First-principles data

r²SCAN run on Hf2Cu2In (P4/mbm) finished: avg. Bader charge (Hf) = 1.49 e, avg. Bader charge (Cu) = -1.25 e, avg. Bader charge (In) = -0.50 e
r²SCAN run on Sr2InRhO6 (Fm-3m) finished: avg. Bader charge (Sr) = 1.65 e, avg. Bader charge (In) = 2.04 e, avg. Bader charge (Rh) = 1.87 e, avg. Bader charge (O) = -1.20 e
r²SCAN run on Ni6AuZnN2 (Fm-3m) finished: avg. Bader charge (Ni) = 0.45 e, avg. Bader charge (Au) = -0.55 e, avg. Bader charge (Zn) = 0.29 e, avg. Bader charge (N) = -1.22 e
r2SCAN+rVV10 run on C12H14Cl2N2Sn (P21/c) finished: avg. Bader charge (N) = -1.37 e, avg. Bader charge (H) = 0.08 e, avg. Bader charge (Sn) = 1.90 e, avg. Bader charge (C) = 0.10 e, avg. Bader charge (Cl) = -0.72 e
r²SCAN run on InCuSeS (No. 24) finished: avg. Bader charge (Cu) = 0.48 e, avg. Bader charge (In) = 1.20 e, avg. Bader charge (Se) = -0.76 e, avg. Bader charge (S) = -0.91 e
r²SCAN run on Rh9Y4Ge5 (No. 166) finished: avg. Bader charge (Y) = 1.74 e, avg. Bader charge (Rh) = -0.83 e, avg. Bader charge (Ge) = 0.10 e
r2SCAN+rVV10 run on C2H2BrN3Zn (No. 14) finished: avg. Bader charge (Zn) = 1.20 e, avg. Bader charge (C) = 1.10 e, avg. Bader charge (N) = -1.03 e, avg. Bader charge (H) = 0.16 e, avg. Bader charge (Br) = -0.64 e
r²SCAN run on Fe5WV4 (No. 123) finished: avg. Bader charge (V) = 0.81 e, avg. Bader charge (W) = 0.05 e, avg. Bader charge (Fe) = -0.66 e
r2SCAN+rVV10 run on AgGaTeSe (I212121) finished: avg. Bader charge (Ag) = 0.25 e, avg. Bader charge (Ga) = 0.90 e, avg. Bader charge (Te) = -0.42 e, avg. Bader charge (Se) = -0.72 e
r²SCAN run on Zn2Ag3Cu3 (No. 6) finished: avg. Bader charge (Cu) = 0.01 e, avg. Bader charge (Ag) = -0.21 e, avg. Bader charge (Zn) = 0.30 e
r²SCAN run on Al2WTi5 (No. 139) finished: avg. Bader charge (Ti) = 0.86 e, avg. Bader charge (W) = -2.52 e, avg. Bader charge (Al) = -0.88 e
r2SCAN+rVV10 run on ThAg2K2Te4 (No. 12) finished: avg. Bader charge (K) = 0.80 e, avg. Bader charge (Ag) = 0.08 e, avg. Bader charge (Th) = 2.05 e, avg. Bader charge (Te) = -0.95 e